Computed values

hybrid DFT (HSE06) predicts that Ca8CoMn8Si7O32 [#8] (remark: the magnetic order is undecided) has a net spin moment of 0.27 Bohr magnetons per atom.
hybrid DFT (HSE06) predicts that Gd3CuO6 (gadolinium copper oxide) [#2] has a net spin moment of 0.00 Bohr magnetons per atom.
DFT (r2SCAN) gives LiBa4Ta3O12 (lithium barium tantalum oxide) [#229] a net spin moment of 0.00 Bohr magnetons per atom.
r2SCANh predicts that olivine magnesium orthosilicate has a net spin moment of 0.00 Bohr magnetons per atom.
HSE06+D3 gives InS [R3m] a net spin moment of 0.00 Bohr magnetons per atom.
DFT (r2SCAN) predicts that intermetallic Sc2Co2Al [#71] (remark: the magnetic order is undecided) has a net spin moment of 0.00 Bohr magnetons per atom.
r2SCAN+rVV10 predicts that ZnBeO2 (zinc beryllium oxide) [#122] has a net spin moment of 0.00 Bohr magnetons per atom.
DFT (r2SCAN) gives intermetallic TaRe [#221] a net spin moment of 0.00 Bohr magnetons per atom.